r2SCAN meta-GGA gives Ni4CuO8 (R-3m) a volume of 10.2 Å³ per atom.
r2SCAN meta-GGA gives Al2BaNF5 (Immm) a net moment of 0.00 μB per atom.
PBE0 gives BaZr2F10 (C2/m) a computed least direct gap of 9.88 eV and a density of 3.75 g/cm³. As measured, BaZr2F10 (β) has a density of 4.35 g/cm³.
r²SCAN+U ΔSCF, scaled to measurement predicts that matlockite-type BaBrF has an estimated energy of Eu²⁺'s lowest 4f-5d absorption of 3.48 eV.
r²SCAN+U gives MoScNi2O6 (P1) a computed band gap of 1.34 eV.
r2SCAN meta-GGA gives BaTe3 (P-421m) a shear modulus of 17 GPa and a Young's modulus of 42 GPa.
GGA-PBE gives AlCsTe2 (C2/c) a volume of 43.6 Å³ per atom.
r²SCAN+rVV10 predicts that CdTlCl3 (Pnma) has a net moment of 0.00 μB per atom.
HSE06 hybrid DFT predicts that TiZnCu2S4 (Pmn21) has a computed least direct gap of 1.91 eV.
r2SCAN meta-GGA gives Na3PS4 (I-43m) a density of 2.24 g/cm³, an energy above competing phases of 6 meV/atom and a cohesive energy of 3.35 eV/atom. In the lab, Na3PS4 (I-43m) shows a density of 2.2 g/cm³ (cubic, approximate value).
r2SCAN meta-GGA predicts that Cd11Au6Sr2 (R-3m) has an energy of formation of -0.31 eV per atom.
r2SCAN meta-GGA gives IrSrBa2O6 (R-3) a density of 6.89 g/cm³, an energy above competing phases of -57 meV/atom and a cohesive energy of 5.32 eV/atom.